Simulation summary

According to HSE06//r2SCAN+rVV10, Si(111):H (one H per top Si atom) after 5.2 nm⁻² of the H is displaced by Br (lateral cell area of 1.15 nm²) (remark: r2SCAN+rVV10 missed its lab check on level shifts) has a valence band maximum of the slab's upper half relative to vacuum of -5.90 eV and a lowest unoccupied eigenvalue of the upper half of the slab, aligned to the vacuum level of -4.22 eV.

According to HSE06//r2SCAN+rVV10, 4H-SiC(000-1) with a full H monolayer on the surface C atoms, after 1.0 nm⁻² of the H have been replaced by I (lateral cell area of 0.98 nm²) (remark: on the hexagonally stacked one of this polytype's two terraces; r2SCAN+rVV10 missed its lab check on level shifts) has a valence band maximum of the slab's upper half relative to vacuum of -4.94 eV and a lowest unoccupied eigenvalue of the upper half of the slab, aligned to the vacuum level of -1.68 eV.

According to HSE06//r2SCAN+rVV10, diamond(100)-(2×1), with one H on each dimer atom, after replacing 1.0 H per nm² by F (1.01 nm² cell) (remark: r2SCAN+rVV10 missed its lab check on level shifts) has a valence band maximum of the slab's upper half relative to vacuum of -5.18 eV and a lowest unoccupied eigenvalue of the upper half of the slab, aligned to the vacuum level of -0.57 eV.

According to HSE06//r2SCAN+rVV10, GaN(10-10) with 4.1 × 10¹⁴ OH cm⁻² replaced by Cl, starting from one OH per top Ga and one H per top N (lateral cell area of 0.99 nm²) has a valence band maximum of the slab's upper half relative to vacuum of -8.03 eV and a lowest unoccupied eigenvalue of the upper half of the slab, aligned to the vacuum level of -4.19 eV.